DFT results

At the r2SCAN level, TiAu$_{2}$ (101) in #139 (9.5 Å film) shows a mean distance to the closest neighbouring atom of 2.728 angstrom, a geometric slab thickness excluding atomic radii of 8.488 angstrom and a smallest interatomic separation of 2.660 angstrom.
According to HSE06+D3, a 2D sheet of CaS$_{2}$O$_{6}$ in #146 (1 layer) has a mean distance to the closest neighbouring atom of 1.546 angstrom, a z$_{max}$ − z$_{min}$ of the atomic positions of 2.821 angstrom and a unit-cell parameter a of 5.638 angstrom.
At the HSE06+D3 level, a sheet of Bi2Se2Te in R3m (1 layer) shows a mean distance to the closest neighbouring atom of 2.960 angstrom, a z$_{max}$ − z$_{min}$ of the atomic positions of 7.081 angstrom and a unit-cell parameter a of 4.201 angstrom.
At the r2SCAN level, the (10-10) surface of Y2IrGa3 in P63/mmc (4.7 Å film) shows a mean distance to the closest neighbouring atom of 2.768 angstrom, a geometric slab thickness excluding atomic radii of 3.610 angstrom and a smallest interatomic separation of 2.590 angstrom.
At the r2SCAN level, Mg$_{3}$La$_{4}$Y (110) in #123 (13.6 Å film) shows a mean distance to the closest neighbouring atom of 3.388 angstrom, a geometric slab thickness excluding atomic radii of 11.21 angstrom and a smallest interatomic separation of 3.342 angstrom.
According to r2SCAN+D3(BJ), a 2D sheet of Hf$_{2}$VS$_{6}$ in #148 (1 layer) has a mean distance to the closest neighbouring atom of 2.442 angstrom, a z$_{max}$ − z$_{min}$ of the atomic positions of 2.854 angstrom and a unit-cell parameter a of 6.117 angstrom.
At the r2SCAN level, ZrNbAlC (11$\bar{2}$0) in #164 (8.0 Å film) shows a mean distance to the closest neighbouring atom of 2.299 angstrom, a geometric slab thickness excluding atomic radii of 6.593 angstrom and a smallest interatomic separation of 2.085 angstrom.
At the r2SCAN level, Ti$_{2}$Mo$_{2}$N$_{3}$ (100) in #139 (6.3 Å film) shows a mean distance to the closest neighbouring atom of 2.039 angstrom, a geometric slab thickness excluding atomic radii of 4.424 angstrom and a smallest interatomic separation of 1.974 angstrom.
At the r2SCAN level, BaCa$_{2}$Au$_{2}$ (100) in #139 (9.6 Å film) shows a mean distance to the closest neighbouring atom of 3.013 angstrom, a geometric slab thickness excluding atomic radii of 7.830 angstrom and a smallest interatomic separation of 2.721 angstrom.
According to r2SCAN, IrPd$_{3}$As$_{8}$ (0001) in #148 (10.4 Å film) has a mean distance to the closest neighbouring atom of 2.459 angstrom, a geometric slab thickness excluding atomic radii of 8.831 angstrom and a smallest interatomic separation of 2.434 angstrom.
At the PBEsol level, OsTlO$_{3}$ (11$\bar{2}$0) in #148 (5.4 Å film) shows a mean distance to the closest neighbouring atom of 1.970 angstrom, a geometric slab thickness excluding atomic radii of 4.557 angstrom and a smallest interatomic separation of 1.759 angstrom.
According to r2SCAN, Hf$_{2}$CN (100) in #129 (4.8 Å film) has a mean distance to the closest neighbouring atom of 2.232 angstrom, a geometric slab thickness excluding atomic radii of 3.208 angstrom and a smallest interatomic separation of 2.213 angstrom.
At the r2SCAN level, V$_{4}$ZnAlC$_{2}$ (11$\bar{2}$0) in #187 (7.2 Å film) shows a mean distance to the closest neighbouring atom of 2.121 angstrom, a geometric slab thickness excluding atomic radii of 5.852 angstrom and a smallest interatomic separation of 1.904 angstrom.
According to r2SCAN, the (10-11) surface of Pd4Ag in R-3m (7.1 Å film) has a mean distance to the closest neighbouring atom of 2.706 angstrom, a geometric slab thickness excluding atomic radii of 6.389 angstrom and a smallest interatomic separation of 2.673 angstrom.
At the PBEsol level, Mn$_{5}$Co (10$\bar{1}$0) in #189 (7.4 Å film) (remark: doubtful) shows a mean distance to the closest neighbouring atom of 2.370 angstrom, a geometric slab thickness excluding atomic radii of 6.316 angstrom and a smallest interatomic separation of 2.357 angstrom.
At the HSE06 level, BaSr$_{5}$O$_{6}$ (010) in #12 (5.5 Å film) shows a mean distance to the closest neighbouring atom of 2.527 angstrom, a geometric slab thickness excluding atomic radii of 3.486 angstrom and a smallest interatomic separation of 2.500 angstrom.